First-principles data

When a free-standing (001) film of 6 cation layers cut from tetragonal (P42/nmc) ZrO2 (indexed on a 3.6 × 3.6 × 5.2 Å cell, with 1 × (O replaced by 2 F) on each face per 26 Å² cell) is calculated with PBEsol on r2SCAN+rVV10 geometries (remark: not checked against measurements; the film left that phase as it relaxed, and what it became depends on the search), the slab excess energy over the bulk crystal and isolated HF and H2O at 0 K, divided by the combined area of both faces is -0.140 J/m^2, the excess energy over the bulk monoclinic (P21/c) polymorph and free HF and H2O molecules at 0 K is 40.9 meV per cation, the reaction energy relative to the bare film per O replaced by 2 F, consuming HF and releasing H2O (negative if favorable) is -2.410 eV and the absolute vacuum-level difference between the two surfaces is 0.00 eV.

We ran one-shot HSE06 on r2SCAN+rVV10 orbitals and geometries on a polar o-phase (Pca21) HfO2 (001) film with 2 layers of metal ions and vacuum on both sides (polar along c, unpassivated, lateral cell optimized, areas and face polarities as cut) (remark: not checked against measurements; the film left that phase as it relaxed, and what it became depends on the search) and found that its surface excess energy per unit area relative to the parent crystal, averaged over both sides is 0.670 J/m^2 and its total energy relative to the bulk m-phase (P21/c) is 619.7 meV per cation.

When a polar o-phase (Pca21) Hf0.5Zr0.5O2 (111) film with 3 layers of metal ions and vacuum on both sides (polar axis c, Hf and Zr in alternate planes, in-plane lattice relaxed, with areas as cut, bare) is calculated with r2SCAN+rVV10 (remark: not checked against measurements; includes the effect of the field from its faces' net charge), the surface excess energy per unit area relative to the parent crystal, averaged over both sides is 1.520 J/m^2 and the total energy relative to the bulk m-phase (P21/c) is 756.1 meV per cation.